DFT results

PBE0-D3(BJ)//ωB97X-D3(BJ) run on the gas-phase dissociation Ru(PhEt)(chd) → Ru(PhEt) + chd, PhEt: ethylbenzene, chd: 1,3-cyclohexadiene (remark: not checked against measurements) finished: D_0 = 3.59 eV